DFT results

tetragonal Sn₂HgBi₂(100) surface (space group #127), 12.9 Å thick film
functional: DFT (r2SCAN)
surface formation energy: 0.24 J/m²

tetragonal copper sulphate(101) surface (space group #112), 11.8 Å thick film
functional: DFT (r2SCAN)
remark: doubtful: it includes the strain energy of another functional's geometry
surface formation energy: 0.09 J/m²

tetragonal Ba₈Ca(110) surface (space group #139), 9.0 Å thick film
functional: DFT-PBEsol
surface formation energy: 0.37 J/m²

rhombohedral cadmium(II) sulfide(112̄0) surface (space group #160), 4.1 Å thick film
functional: r²SCAN+D3(BJ)
surface formation energy: 0.50 J/m²

hexagonal BaSrAu₄(112̄0) surface (space group #191), 4.8 Å thick film
functional: DFT (r2SCAN)
surface formation energy: 0.79 J/m²

tetragonal HfCuGe₂(100) surface (space group #129), 3.8 Å thick film
functional: DFT (r2SCAN)
surface formation energy: 1.43 J/m²

trigonal PtNi₃Cu₂Al₄(112̄0) surface (space group #156), 8.0 Å thick film
functional: DFT (LDA)
remark: doubtful: it includes the strain energy of another functional's geometry
surface formation energy: 1.96 J/m²

hcp Ni (space group P63/mmc), (11-20) surface, 4.9 Å film
functional: EAM (force field)
surface formation energy: 2.04 J/m²
experiment: Ni (Fm-3m): mean surface energy = 1.86 J/m²

tetragonal Cs₂SnCl₄Br₂(100) surface (space group #139), 11.3 Å thick film
functional: DFT-PBEsol
surface formation energy: 0.09 J/m²

monoclinic Pb₂SeTe(110) surface (space group #10), 7.7 Å thick film
functional: DFT (r2SCAN)
surface formation energy: 0.35 J/m²

orthorhombic Co₂Pd₆Ni(010) surface (space group #69), 11.1 Å thick film
functional: DFT (r2SCAN)
surface formation energy: 1.50 J/m²

KLiCrO4 (space group I-4), (100) surface, 13.8 Å film
functional: PET-MAD-S 1.6 (machine-learned potential)
surface formation energy: 0.26 J/m²

TiPdSi (space group Pnma), (001) surface, 14.7 Å film
functional: r²SCAN+D3(BJ)
surface formation energy: 2.83 J/m²

monoclinic In₃GaPAs₃(010) surface (space group #8), 10.5 Å thick film
functional: PET-OMat-S (machine-learned potential)
surface formation energy: 0.47 J/m²

Zr2Ta3Ge4 (space group P21/c), (010) surface, 13.9 Å film
functional: MACE-MPA-0 (machine-learned potential)
surface formation energy: 2.01 J/m²

orthorhombic Ti₂Ni₂GeSi(110) surface (space group #26), 9.7 Å thick film
functional: DFT-PBEsol
surface formation energy: 2.85 J/m²

monoclinic InGa₂P₃(100) surface (space group #12), 6.0 Å thick film
functional: DFT-PBEsol
surface formation energy: 0.75 J/m²

monoclinic Sn₂Te₅(100) surface (space group #12), 5.8 Å thick film
functional: hybrid DFT (HSE06)
surface formation energy: 0.06 J/m²

tetragonal CaCoF₄(101) surface (space group #88), 9.4 Å thick film
functional: DFT (r2SCAN)
surface formation energy: 0.69 J/m²

CoPt5 (space group P-62m), (10-10) surface, 4.1 Å film
functional: DFT (r2SCAN)
surface formation energy: 2.06 J/m²

hexagonal ZrCoC(101̄0) surface (space group #189), 5.1 Å thick film
functional: r²SCAN+rVV10
surface formation energy: 2.74 J/m²

orthorhombic TiTaW₄(100) surface (space group #65), 4.5 Å thick film
functional: DFT (r2SCAN)
surface formation energy: 3.14 J/m²

hexagonal Ta₄CN₃(112̄0) surface (space group #187), 7.4 Å thick film
functional: DFT-PBEsol
surface formation energy: 3.31 J/m²

tetragonal Pd₂Ni(001) surface (space group #139), 5.4 Å thick film
functional: hybrid DFT (HSE06)
remark: doubtful: it includes the strain energy of another functional's geometry
surface formation energy: 1.23 J/m²

hexagonal Mg₃Y₃CuZn₂(101̄0) surface (space group #189), 19.2 Å thick film
functional: AM05
remark: doubtful: it includes the strain energy of another functional's geometry
surface formation energy: 1.50 J/m²

trigonal Mn₂Ga₂Sn(101̄0) surface (space group #164), 11.3 Å thick film
functional: SOGGA
remark: doubtful: it includes the strain energy of another functional's geometry
surface formation energy: 1.60 J/m²

orthorhombic caesium selenide(010) surface (space group #43), 19.2 Å thick film
functional: DFT (r2SCAN)
surface formation energy: 0.09 J/m²

tetragonal BaAl₂Si₂(101) surface (space group #139), 8.0 Å thick film
functional: DFT (r2SCAN)
remark: doubtful: it includes the strain energy of another functional's geometry
surface formation energy: 0.66 J/m²

monoclinic YBiO₄(001) surface (space group #13), 10.9 Å thick film
functional: r²SCAN+D3(BJ)
surface formation energy: 1.37 J/m²

cubic PtBiS(001) surface (space group #198), 12.6 Å thick film
functional: DFT (r2SCAN)
surface formation energy: 0.41 J/m²

tetragonal Mg₂SeTe(110) surface (space group #122), 8.8 Å thick film
functional: DFT (r2SCAN)
surface formation energy: 0.44 J/m²

rhombohedral In₄AlN₃P₂(112̄0) surface (space group #160), 3.7 Å thick film
functional: DFT (r2SCAN)
surface formation energy: 0.41 J/m²